Calculated properties

bare α-Al2O3(0001), reaction AlMe3 → AlMe2* + Me* (dissociative adsorption), 1.37 nm² cell; HSE06-D3(BJ)//r²SCAN+rVV10 (remark: not checked against measurements); adsorption energy before reaction (negative if bound): -4.00 eV; reaction energy (from the separated reactants to the product, at the best site found): -4.13 eV
bare rutile SnO2(110), reaction HfCl4 → HfCl3* + Cl* (dissociative adsorption), 1.29 nm² simulation cell; r²SCAN+rVV10 (remark: not checked against measurements; sensitive to the slab's thickness); adsorption energy before reaction (negative if bound): -3.27 eV; reaction energy (from the separated reactants to the product): -4.23 eV
Si(100)-2×1 slab with one NH<sub>2</sub> on every dimer atom on one side of the row and one H on every dimer atom on the other, reaction N-H* + ZrCl4 → N-ZrCl3* + HCl (first ligand exchange), computational cell spanning 1.18 nm^2; HSE06-D3(BJ)//r²SCAN+rVV10 with a ωB97M-V cluster correction (remark: not checked against measurements); adsorption energy before reaction (negative if bound): -2.08 eV; reaction energy (from the separated reactants to the separated products): -0.22 eV; reaction energy (from the separated reactants to the adsorbed products, before desorption): -0.77 eV; desorption energy of the gaseous product: 0.54 eV
otherwise H-covered 4H-SiC(0001) with bilayer steps, reaction SiH2Cl2(g) → SiHCl2* + H* (dissociative adsorption; SiHCl2 goes to the C atom and H to the Si atom) at an atom of a step's edge and a top atom bonded to it (bare C and bare Si), 2.62 nm² cell; HSE06-D3(BJ)//r²SCAN+rVV10 (remark: not checked against measurements); adsorption energy before reaction (negative if bound): -0.83 eV; reaction energy (from the separated reactants to the product): -2.94 eV
m-HfO<sub>2</sub>(-111) fluorinated to 18.3 F per nm², ligand transfer F* + SiCl4 → Cl* + SiFCl3, which hands Cl to a top Hf atom (originally bonded to 5 F and 3 O; already with 2 Cl in place of as many F; already 2.8 Å from its original site), in-plane supercell area: 1.31 nm2; HSE06-D3(BJ)//r²SCAN+rVV10 (remark: not checked against measurements; the starting surface has a lower form; the surface is metastable, as it has a lower form); adsorption energy before reaction (negative if bound): -0.65 eV; reaction energy (from the separated reactants to the adsorbed products, before desorption): -1.02 eV; reaction energy (from the separated reactants to the separated products, in the surface's lowest form found): -0.39 eV
fluorinated monoclinic ZrO2(-111), with 18.0 F per nm², ligand transfer F* + HI → I* + HF, which hands I to a top Zr atom (originally bonded to 5 F and 3 O), 1.33 nm² cell; r²SCAN+rVV10 (remark: not checked against measurements; the starting site has a lower form; the surface is metastable, as it has a lower form); adsorption energy before reaction (negative if bound): -0.39 eV; reaction energy (from the separated reactants to the separated products): 0.57 eV; reaction energy (from the separated reactants to the adsorbed products, before desorption): 0.16 eV; desorption energy of the gaseous product: 0.41 eV
Ge(111) with a single hydrogen atom chemisorbed on each first-layer germanium atom, etch step (*Ge)3GeH + H2O(g) → (*Ge)2GeH(OH) + *GeH (H2O breaking the Ge-Ge back bond), lateral cell size: 1.25 nm²; RPBE//r²SCAN+rVV10 (remark: not checked against measurements); adsorption energy before reaction (negative if bound): 0.06 eV; reaction energy (from the separated reactants to the product): 1.34 eV
pristine Si–Co–Si-terminated (111) surface of CoSi<sub>2</sub>, etch step HBr(g) → Br (on 1 Co and 1 Si) + H (on 1 Co and 1 Si) (HBr breaking its H-Br bond), in-plane supercell area: 1.10 nm2; rev-vdW-DF2//r²SCAN+rVV10 (remark: not checked against measurements); adsorption energy before reaction (negative if bound): -0.23 eV; reaction energy (from the separated reactants to the product): -1.66 eV
bare Re(0001), etch step SF6(g) → 3 F (each on 1 Re) + SF3 (near the surface, with no covalent bond to it), where the SF3 is held as a cation (SF6 breaking its S-F bond), 1.05 nm² cell; rev-vdW-DF2//r²SCAN+rVV10 (remark: not checked against measurements); adsorption energy before reaction (negative if bound): -0.20 eV; reaction energy (from the separated reactants to the product): -2.99 eV
2×1-reconstructed clean Si(001), reaction C2H4(g) → C2H4* (addition to dangling bonds; one C atom bonds to each site) at neighbouring atoms of two dimers in one row (bare Ge and bare Ge), 2.36 nm² simulation cell; RPBE//r²SCAN+rVV10 (remark: not checked against measurements); adsorption energy before reaction (negative if bound): -0.06 eV
beta-Si<sub>3</sub>N<sub>4</sub> (0001) surface bearing 6.0 NH<sub>2</sub> and 6.0 NH per nm², etch step (*N)2SiF2 + Cl2(g) → (*N)SiClF2 + *NCl (Cl2 breaking the Si-N back bond; once the site has reacted with 1 HF; the site also has a dative bond to *NH2), in-plane supercell area: 1.50 nm2; rev-vdW-DF2//r²SCAN+rVV10 (remark: not checked against measurements); adsorption energy before reaction (negative if bound): -0.59 eV; reaction energy (from the separated reactants to the product): 0.78 eV
bare α-quartz SiO2(0001), closed by siloxane bridges, reaction SiMe3(NMe2) → SiMe3* + NMe2* (dissociative adsorption), 1.44 nm² simulation cell; RPBE//r²SCAN+rVV10 (remark: not checked against measurements); adsorption energy before reaction (negative if bound): 0.37 eV
amorphous InGaZnO<sub>4</sub> with 6.9 OH/nm², reaction O-In(NMe2)2* + H2O → O-In(NMe2)(OH)* + HNMe2 (co-reactant's ligand exchange; following O-H* + In(NMe2)3 → O-In(NMe2)2* + HNMe2; the grafted In is bonded to one O and one OH of the surface), 1.16 nm² simulation cell; r²SCAN+rVV10 (remark: not checked against measurements; one patch of a glass that a learned potential made); adsorption energy before reaction (negative if bound): -0.72 eV; reaction energy (from the separated reactants to the separated products): -0.01 eV; reaction energy (from the separated reactants to the separated products, at the best site found): -0.31 eV; reaction energy (from the separated reactants to the adsorbed products, before desorption): -1.49 eV; desorption energy of the gaseous product: 1.48 eV
clean Ge(001)-2×1, reaction SiH3CH3(g) → SiH2CH3* + H* (dissociative adsorption; SiH2CH3 goes to the Sn atom and H to the Ge atom) at neighbouring atoms of two dimers in one row (bare Ge and bare Sn), 2.56 nm² cell; RPBE//r²SCAN+rVV10 (remark: not checked against measurements); adsorption energy before reaction (negative if bound): 0.29 eV; reaction energy (from the separated reactants to the product): -0.26 eV
amorphous form of AlOF, ligand transfer F* + TiCl4 → Cl* + TiFCl3, which hands Cl to a top Al atom (originally bonded to 4 F and 2 O), in-plane supercell area: 1.39 nm2; rev-vdW-DF2//r²SCAN+rVV10 (remark: not checked against measurements; one site of one small amorphous model; the starting site has a lower form); adsorption energy before reaction (negative if bound): -1.24 eV; reaction energy (from the separated reactants to the adsorbed products, before desorption): -0.22 eV; reaction energy (from the separated reactants to the separated products, in the surface's lowest form found): 0.11 eV
otherwise H-covered Si(001)-2×1, with one P atom just under the site, reaction Ge2H6(g) → GeH3* + GeH3* (dissociative adsorption) at the two atoms of one dimer (bare Si and bare Si), 2.36 nm² cell; HSE06-D3(BJ)//r²SCAN+rVV10 (remark: not checked against measurements); adsorption energy before reaction (negative if bound): -0.65 eV